Computed values

The (10-10) surface of InSbTe2 (space group R-3m) (7.7 Å film) was studied in SCAN+rVV10, where its IP equals 4.57 eV. the AuScBaS3(110) surface (space group Cmcm) (d_slab = 11.3 Å) was studied in HISS, where its IP equals 5.90 eV. Within HSE06@PBE, a 2D form of cadmium chloride (CdCl2) (space group R-3m) (2-layer) is found to have an IP of 8.91 eV. Within LDA, the MoRbPO5Cl(100) surface (space group P4/nmm) (d_slab = 12.9 Å) is found to have an IP of 4.97 eV. A slab model of the (001) surface of calcium hexafluorotitanate (CaTiF6) (film thickness ~8 Å) was studied in HSE12s, where its IP equals 11.83 eV. A 2D form of MoTiS4 (space group Cm) (1-layer-thick film) was studied in LDA, where its IP equals 6.38 eV. A slab model of the (100) surface of strontium trisulfide (SrS3) (film thickness ~13 Å) was studied in vdW-DF-cx, where its IP equals 5.38 eV. the Al3InSb4(11-20) surface (space group R3m) (d_slab = 11.1 Å) was studied in N12, where its IP equals 4.45 eV. the Pb4SSe3(010) surface (space group C2/m) (d_slab = 8.6 Å) was studied in r²SCAN, where its IP equals 4.79 eV. the BiZnFr(11-20) surface (space group P-6m2) (d_slab = 4.7 Å) was studied in GGA-PBEsol, where its IP equals 3.25 eV. The (100) surface of CsPb2Cl5 (space group Immm) (10.8 Å film) was studied in HLE16, where its IP equals 7.72 eV. the Al3GaN2P2(11-20) surface (space group P3m1) (d_slab = 3.5 Å) was studied in GGA-PBEsol, where its IP equals 5.85 eV. Within HSEsol, a (100) film of HgZnSe2 (about 11 Å thick ({10-10} on the underlying hexagonal axes), with S for the outermost Se) is found to have an IP of 6.25 eV. the SnCdRb2Cl6(10-10) surface (space group R-3) (d_slab = 6.6 Å) was studied in HSE, where its IP equals 6.28 eV. the Al2Ga2InSb5(010) surface (space group Cm) (d_slab = 8.8 Å) was studied in r²SCAN, where its IP equals 4.92 eV. the Ga3N2P(010) surface (space group Cmc21) (d_slab = 8.8 Å) was studied in HSE, where its IP equals 5.96 eV. Al substituting for Si in a sheet of SiP (1 in 32) was studied in r²SCAN (remark: doubtful), where its IP equals 6.04 eV. the Ga4InAs2Sb3(100) surface (space group I-4m2) (d_slab = 8.5 Å) was studied in GGA-PBEsol, where its IP equals 4.49 eV. Within TASK, a 2D form of InSb5Se4Te5 (space group Cm) (2-layer) (remark: doubtful) is found to have an IP of 4.68 eV. Within HISS, the RbCsBr2F2(100) surface (space group I4mm) (d_slab = 8.3 Å) is found to have an IP of 5.99 eV. Within HSE, the Cu2SiSe3(010) surface (space group Cc) (d_slab = 11.6 Å) is found to have an IP of 5.86 eV. Within HSE, the (11-20) surface of Rb4KH5 (space group R-3m) (4.1 Å film) is found to have an IP of 3.96 eV. Within HSE06+D3, a sheet of InSe2 (space group C2/m) (3 layers) is found to have an IP of 6.04 eV. the CrThS3(100) surface (space group Pnma) (d_slab = 7.1 Å) was studied in GGA-PBEsol (remark: not the ground state), where its IP equals 4.40 eV. Within TM, the PbNiTh(110) surface (space group F-43m) (d_slab = 13.9 Å) is found to have an IP of 3.50 eV. A 2D form of gamma-palladium(II) chloride (2-layer) was studied in r2SCAN+rVV10, where its IP equals 6.64 eV. A 2D form of MoWS4 was studied in r²SCAN, where its IP equals 6.01 eV. Within LDA, the Ge2Si(001) surface (space group C2) (H-terminated 12.1 Å slab) is found to have an IP of 4.83 eV. Within LDA, the (11-20) surface of CuInS2 (space group R3m) (5.8 Å film) is found to have an IP of 5.01 eV. As measured, CuInS2 (I-42d) has an ionisation energy of 5.05 eV. The (100) surface of GeSiC2 (space group Ama2) (7.9 Å film) was studied in HSE, where its IP equals 4.96 eV. Within HSE, selenium-site bromine (next to 1 Mo and 2 Re) in a sheet of ReMoTaSe6 (1 out of 18) (remark: doubtful) is found to have an IP of 4.83 eV. Within HSE12+SOC, the (110) surface of Al2AsBi (space group I-42d) (8.5 Å film) is found to have an IP of 5.06 eV.